Simulation summary

1. zinc-blende InP in F-43m, N on P's site next to interstitial H, charge 0, spin 1/2, about C3v symmetry: DD-PBE0 on HSE06 geometries total hydrogen spin population 0.20 electrons, total indium spin population 0.40 electrons, total nitrogen spin population 0.06 electrons, total phosphorus spin population 0.34 electrons
2. hexagonal La2O3 in No. 164, Hf–H complex (Hf_La–H_i), charge -1, spin 1/2, about Cs symmetry: PBEsol on HSE06 geometries (remark: a lower, rearranged state exists; the cell is far too small for this state) total hydrogen spin population 0.00 electrons, total hafnium spin population 0.00 electrons, total lanthanum spin population 0.57 electrons, total oxygen spin population 0.42 electrons